Calculated properties

[PBEsol] TiAlTa₂C₄ (space group P2/m, monoclinic), V_Ta⁰ (site 2 of 2), relative to the pure elements, supercell of 32 atoms: energy of formation = 7.3 eV